O3 Sc1 Y1 (No. 2), neutral vacant Y site (VY), calculated in a cell of 30 atoms | r2SCAN | total spin moment per cell 1 μ_B | largest local magnetic moment (spin contribution) 0.408 μ_B
Ge1 O8 Si2 Sn1 (No. 1) | SevenNet-l3i5+D3(BJ) (machine-learned potential) | average volume per atom 16 Å³ per atom
In2GaSb3 (Cm), As substituting for Sb (next to 2 Ga and 2 In), 1 in 15 | r2SCAN | a-axis lattice constant 7.818 angstrom | b-axis length 13.57 angstrom | unit-cell edge length c 4.503 angstrom | average distance from the dopant site to its 4 nearest neighbors 2.614 angstrom | change in cell volume per atom -1.205 %
LuBiV2O8 (I-4) | PBE (remark: doubtful) | average electron effective mass 2.50 m0
3C-AlN (110), film thickness 20.1 Å | HSE06@PBE | calculated energy gap 4.1 eV; vs lab value: bulk AlN (zincblende, F-43m): band gap = 5.4 eV (298 K)
LaCoSi (P4/nmm), neutral Co-on-Si antisite, 24-atom cell, from the pure elements | MACE-MPA-0 (machine-learned potential) | energy of formation 2.5 eV
Hg1 Pt3 (111) (No. 221), film thickness 11.5 Å | optB88-vdW | work function 5.5 eV
O1 Se1 Zr1 (001) (No. 198), film thickness 5.8 Å | PBE (remark: doubtful: it includes the strain energy of another functional's geometry) | surface energy per unit area 1.0 J m⁻²
Li1 Na1 O6 Ta2 (No. 146), neutral vacant Na site (VNa), 40-atom supercell, referenced to the pure elements | r2SCAN | energy of formation 5.7 eV
Ta1 Ti1 (No. 221) | PET-OMat-S (machine-learned potential) | mixing energy relative to Ta and Ti in the Im3̄m structure 70.28 meV atom⁻¹
ScAu2 (I4/mmm), (001) surface, 13.2 Å film | PBE | surface energy per unit area 1.4 J m⁻²
Se1 Te1 Zn2 (No. 156), P-for-Se substitution (PSe) (site 2 of 3), sublattice concentration 1/9 | r2SCAN (remark: doubtful: it includes the strain energy of another functional's geometry) | ΔE_sub 1.8 eV
Al (Fm-3m), (001) surface, 10.0 Å film | LDA | surface energy per unit area 1.1 J m⁻²; vs lab value: Al (Fm-3m): mean surface energy = 1.08 J/m² (at the melting point)
Au1 Cu1 Na6 O4 (No. 65), neutral vacant Na site (VNa) (site 3 of 4), 48-atom supercell, referenced to the pure elements | PBE | energy of formation 2.3 eV
wurtzite InN (No. 186), neutral interstitial Li (Liᵢ), 36-atom host supercell, N-rich regime | revPBE+D3(BJ) (remark: doubtful: it includes the strain energy of another functional's geometry) | energy of formation -0.2 eV
Al1 Ga1 In1 O6 Sc1 (No. 146) | MACE-MPA-0 (machine-learned potential) | C44 74.73 GPa | highest zone-center phonon frequency of the computed cell 640.2 cm^-1 | mixing energy relative to ScInAl₂O₆ and ScInGa₂O₆ in the R3 structure 3.924 meV atom⁻¹ | Hill-averaged Poisson ratio 0.290 | longitudinal wave velocity of the polycrystalline aggregate 7.115 km/s | polycrystalline shear wave velocity 3.868 km/s
Bi2 Ge1 Se1 Te3 (No. 160) | rev-vdW-DF2 | calculated energy gap 0.3 eV
matlockite-type BaFBr (No. 129), neutral vacant F site (VF), calculated in a cell of 24 atoms | PBE (remark: doubtful) | total spin moment per cell 1 μ_B
L12-ordered Fe₃Pt (111), film thickness 4.2 Å | PBEsol | net magnetic moment μ 2.2 μB per atom
Li2 Nb1 O6 Ta1 (No. 5) | PW91 (remark: doubtful: it includes the strain energy of another functional's geometry) | formation enthalpy -2.7 eV atom⁻¹
Nb3 O8 Ta1 (010) (No. 65), film thickness 7.0 Å | LDA | calculated energy gap 0.0 eV
Ce1 Fe2 Si2 (101) (No. 139), film thickness 3.6 Å | LDA (remark: doubtful) | work function 4.9 eV
Hf₂InC MAX phase, neutral vacant Hf site (VHf), calculated in a cell of 32 atoms | PBE | mean outward NN displacement Δr around the defect 0.111 angstrom | largest displacement of a host atom 0.112 angstrom
zincite (ZnO), (101̄0) surface plane, film thickness 11.2 Å | PBEsol | E_vac − E_CBM 5.0 eV; vs lab value: electron affinity = 4.6 eV (single crystal, (10-10) face, sputtered and annealed, extrapolated to time zero after annealing, ARUPS)